Simulation summary

crystal; symmetry; system; functional; remark; result
rhombohedral titanium tantalum aluminum carbide (Ti3Ta2Al2C3); #160; neutral vacancy on the carbon sublattice (V_C) (site 3 of 3), 40-atom supercell, elemental reference states; r2SCAN+SOC; doubtful: it includes the strain energy of another functional's geometry; E_form 3.45 eV
TiWMo2Co12; P-6m2; Re substituting for Mo, 1 in 6; DFT-r2SCAN; -; ΔE_sub 0.05 eV
rhombohedral potassium sodium mercury arsenide (K2Na2HgAs2); #166; (11-20) slab, film thickness 13.3 Å; HISS; -; electron affinity (EA) 2.36 eV
cubic In4CdZn3La4Mg4; #215; -; PET-MAD-S 1.6 (machine-learned potential); -; "polycrystalline transverse sound velocity 1.651 km/s; Debye temperature (elastic) 190.7 K"
vacancy-ordered double perovskite OsK2Br6; -; -; DFT-r2SCAN; -; "density of electronic states g(E) within roughly 0.4 eV on either side of the Fermi level 0.400 states/eV per atom; spin polarization near EF -99.37 %; largest local magnetic moment (spin contribution) 1.519 μ_B"
CoCu6Al; R-3m; -; DFT-r2SCAN; -; magnetization M 0.24 Bohr magnetons per atom
monoclinic HfSnGe2O7; #5; gallium atom occupying a germanium lattice site (Ga_Ge), x_Ga = 16.7%; HISS; -; "theoretical widest band gap in the vicinity of the Fermi level 1.842 eV; theoretical energy of the lowest unoccupied state relative to the highest occupied state 1.746 eV; net spin magnetization integrated over the cell 1 μ_B; largest local magnetic moment (spin contribution) 0.247 μ_B"
tetragonal VLaO4; #141; -; DFT-r2SCAN; -; "c44 37.41 GPa; Hill-averaged Poisson ratio 0.362; polycrystalline longitudinal sound velocity 5.968 km/s; polycrystalline transverse sound velocity 2.775 km/s; Debye temperature (elastic) 375.6 K"
monoclinic intermetallic PtPd3Ag2; #11; -; EAM (force field); -; V/N 15.2 Å³/atom
orthorhombic magnesium zinc hafnium oxide (MgZnHfO4); #74; neutral magnesium-on-hafnium antisite (Mg_Hf), 28-atom simulation cell; r2SCAN+D3(BJ); -; "net spin magnetization integrated over the cell 1.994 μ_B; largest local magnetic moment (spin contribution) 0.286 μ_B"
Li2TeS3; P21/c; (010) surface, 5.7 Å film; DFT-PBEsol; -; electron affinity (EA) 3.68 eV
WMo4Si3; I4/mcm; -; MVS; -; density of electronic states g(E) within roughly 0.4 eV on either side of the Fermi level 0.626 states/eV per atom
Ga3Al3AsSb5; P3m1; neutral Ga-on-Al antisite (site 3 of 3), 36-atom cell, from the pure elements; DFT-HSE06; doubtful: it includes the strain energy of another functional's geometry; E_form 0.26 eV
Al2BP2As; P3m1; -; DFT-PBEsol; -; ΔEf -0.27 eV per atom
cubic intermetallic Ni2InSn3; #224; -; DFT (LDA); doubtful: it includes the strain energy of another functional's geometry; ΔH_mix relative to NiSn2 (Fm-3m) and NiIn2 (Fm-3m) -28.40 meV/atom
tetragonal calcium nickel antimonide (CaNi4Sb2); #136; neutral hydrogen interstitial (H_i), 28-atom simulation cell; DFT-r2SCAN; -; density of electronic states g(E) within roughly 0.4 eV on either side of the Fermi level 0.780 states/eV per atom